First-principles data

Formula & Symmetry & Case & Method & Remark & Result & experiment \\
\hline
Ga₃AlNAs₃ & Pm, #6 & biaxially strained by +0.5% in the (001) plane & HSE06 & - & volume per atom 19.3 A^3/atom & - \\
ordered ZnS₀.₂Se₀.₆Te₀.₂ & Imm2, #44 & - & PBEsol & - & volume per atom 22.7 A^3/atom & - \\
Sn₃Si₂Ge & Imm2, #44 & biaxially strained by -1% in the (001) plane & r2SCAN & - & frequency of the lowest Γ-point optical mode (negative values denote imaginary frequencies) 63.41 cm^-1 & - \\
Ru₂GeO & R3m, #160 & - & HSE06 & - & frequency of the lowest Γ-point optical mode (negative values denote imaginary frequencies) 44.41 cm^-1 & - \\
TaIr & P4/mmm, #123 & uniaxially strained by +1.5% along [100] & r2SCAN & without LO-TO splitting & maximum zone-center phonon frequency (no LO-TO splitting) 173 cm^-1 & - \\
ordered Ta₁.₅Nb₀.₅Mo & P4/mmm, #123 & - & WC & - & density of states N(E) averaged over approximately E_F ± 0.2 eV 0.936 states/eV per atom & - \\
Ni₃B & R-3c, #167 & cell parameters taken from Ni₃C & HSE06 & - & theoretical E_g 0.00 eV & unstrained Ni3B (Pnma): band gap 0 eV (a metal, no gap) \\
SrFeIrSe₆ & P312, #149 & - & r2SCAN & doubtful & frequency of the lowest Γ-point optical mode (negative values denote imaginary frequencies) -38.70 cm^-1 & - \\
AgInGa4S4Se4 & P-42m & - & PBEsol & - & volume per atom 23.4 A^3/atom & - \\
Pt7Ni2 & P-31m & at 5 GPa & LDA & - & magnetic moment 0.34 μB per atom & - \\
CaZrTeO₆ & P312, #149 & - & PBEsol & - & K_0 99 GPa & - \\
MnRh₂Al₃ & P4/mmm, #123 & biaxially strained by +0.75% in the (001) plane & r2SCAN & - & frequency of the lowest Γ-point optical mode (negative values denote imaginary frequencies) 116.9 cm^-1 & - \\